{"compound": "bare θ-TaN(0001), ending in Ta", "system": "surface Ta atom (bonded to 3 N, and to 2 Cl of the adsorbate; level with the adsorbate-free surface's top heavy atom; one of 2 alike) beside reacted MoCl5 (split into Cl2Mo (on Ta) and 3 × Cl (on Ta)), coverage 1.12 per nm²", "method": "r2SCAN on r2SCAN+rVV10 geometries", "remark": "the surface is metastable, as it has a lower form; other products may be lower", "Bader charge on Ta in the ground state [e]": 1.07, "final-state Bader charge of Ta, including the core-hole charge [e]": 0.50}
{"compound": "Ti3SiC2", "space_group": "P63/mmc", "system": "added Ta atom, having taken the site of one Ti, which it pushed off", "method": "DFT-r2SCAN", "QTAIM atomic charge q(Ta) [e]": 1.52, "local magnetic moment on Ta [μB]": 0.02, "V_rel [Å³]": 16.1, "shortest tantalum-carbon distance [Å]": 2.13, "shortest tantalum-silicon distance [Å]": 2.70}
{"compound": "cubic RuSi", "space_group": "Pm-3m", "system": "Ta on the Ru site (TaRu)", "method": "DFT-r2SCAN", "QTAIM atomic charge q(Ta) [e]": 0.72, "local magnetic moment on Ta [μB]": 0, "V_rel [Å³]": 5.3, "shortest tantalum-silicon distance [Å]": 2.55, "shortest tantalum-ruthenium distance [Å]": 3.00}
{"compound": "one Ta atom on free-standing intact monolayer h-BN under 2% biaxial tension", "system": "where it lands", "method": "r2SCAN+rVV10", "electrons lost by Ta according to Bader charge analysis [e]": 0.53, "atomic moment of tantalum by Hirshfeld analysis [μB]": 2.52, "net magnetic moment (spin) [μB]": 3, "r_min(Ta–B) [Å]": 2.23, "r_min(Ta–N) [Å]": 2.40}
{"compound": "bare Ta(110)", "system": "surface Ta atom (bonded to H and 10 Ta; level with the adsorbate-free surface's top heavy atom; one of 2 alike) beside the adsorbed product of the step NH3 → NH2* + H* (NH3 dissociates at a bond to H), coverage 0.81 per nm²", "method": "r2SCAN on r2SCAN+rVV10 geometries", "remark": "the product may have lower forms", "Bader charge on Ta in the ground state [e]": 0.09, "final-state Bader charge of Ta, including the core-hole charge [e]": -0.62, "initial-state Ta 4f7/2 CLS range over like atoms (max − min) [eV]": 0.08}
{"compound": "tetragonal IrO2", "space_group": "P4_2/mnm", "system": "vacancy-mediated Ta diffusion, on Ir's site, paired with a vacancy of Ir", "method": "DFT-r2SCAN", "Q_B(Ta, TS) from Bader charge analysis [e]": 2.98, "μ(Ta) at the transition state [μB]": 0.02, "relaxation volume at the saddle point [Å³]": 7.5, "closest Ta-O contact in the saddle-point configuration [Å]": 1.83}
{"compound": "ZrSi2", "space_group": "Cmcm", "system": "Ta on Zr's site", "method": "DFT-r2SCAN", "QTAIM atomic charge q(Ta) [e]": 1.07, "local magnetic moment on Ta [μB]": 0, "V_rel [Å³]": -6.3, "shortest tantalum-silicon distance [Å]": 2.68}
{"compound": "Ta atom dissolved interstitially in amorphous Ru46W28N26", "system": "relaxed from the largest voids, mean over sites", "method": "DFT-r2SCAN", "remark": "a learned potential made the glass", "Bader charge of Ta at the saddle point of the lowest-barrier hop [e]": 1.64, "Bader volume of Ta at the saddle point of the lowest-barrier hop [Å³]": 13.0, "magnetic moment of Ta at the saddle point of the lowest-barrier hop [μB]": 0, "nearest-neighbor distance of Ta at the saddle point of the lowest-barrier hop [Å]": 2.06}
{"compound": "Ta atom dissolved interstitially in amorphous Ru70Ta30", "system": "relaxed from the largest voids, mean over sites", "method": "DFT-r2SCAN", "remark": "a learned potential made the glass", "Bader charge of Ta at the saddle point of the lowest-barrier hop [e]": 1.09, "Bader volume of Ta at the saddle point of the lowest-barrier hop [Å³]": 14.1, "magnetic moment of Ta at the saddle point of the lowest-barrier hop [μB]": 0, "nearest-neighbor distance of Ta at the saddle point of the lowest-barrier hop [Å]": 2.49}
{"compound": "HfZrO4", "space_group": "Pc", "system": "Ta on the Hf site neighboring Ga on the Hf site (TaHf–GaHf), polar orthorhombic phase, Hf and Zr in alternate (001) planes, charge 0, atom: Ta with 7 O at 1.93 to 2.24 Å, part of the defect", "method": "DFT-r2SCAN", "ground-state Bader charge of Ta [e]": 2.95}
{"compound": "orthorhombic MoN", "space_group": "Pnma", "system": "Ta on the Mo site (TaMo)", "method": "DFT-r2SCAN", "QTAIM atomic charge q(Ta) [e]": 2.03, "local magnetic moment on Ta [μB]": 0, "V_rel [Å³]": 1.7, "shortest tantalum-nitrogen distance [Å]": 2.15, "shortest tantalum-molybdenum distance [Å]": 2.66}
{"compound": "AuAl2", "space_group": "Fm-3m", "system": "Ta migration by the vacancy mechanism, on Al's site, paired with a vacancy of Al", "method": "DFT-r2SCAN", "Q_Bader(Ta), lowest-energy state [e]": 0.53, "magnetic moment of Ta in the lowest-energy state [μB]": 0, "relaxation volume in the lowest-energy state [Å³]": 0.7, "nearest tantalum-aluminum separation in the lowest-energy state [Å]": 2.72, "nearest tantalum-gold separation in the lowest-energy state [Å]": 2.98}